- SrRuHgH₆ in R3m: r2SCAN meta-GGA (remark: without LO-TO splitting) highest phonon wavenumber at q = 0 (without LO–TO splitting) 1878 cm⁻¹
- CdHg₂S₂Se in Cmc2₁: PET-OMAD-S (machine-learned potential) heat of formation -0.32 eV/atom
- NiAsS4 in C2/m: DFT-LDA cell volume per atom 16.9 Å³/atom
- Y₂ScInO in P4/mmm: r2SCAN+rVV10 heat of formation -1.64 eV/atom
- Ca₄As₂HBr in R3̄m, same cell size and shape as Sr₄As₂HBr: DFT (PBEsol) (remark: without LO-TO splitting) highest phonon wavenumber at q = 0 (without LO–TO splitting) 535 cm⁻¹
- IrNiCu in I4mm, at 10 GPa: DFT-LDA cell volume per atom 11.3 Å³/atom
- PbWO₅ in Cm, same cell size and shape as SnWO₅: r2SCAN meta-GGA average nearest-neighbor distance ⟨d_NN⟩ 1.881 Å, ⟨d⟩ from the Pb site to its 5 NNs 2.060 Å
- Mg3Y6Al2In in Immm, +1.5% shear strain between [010] and [001]: HSE06 hybrid DFT calculated band gap E_g 0.00 eV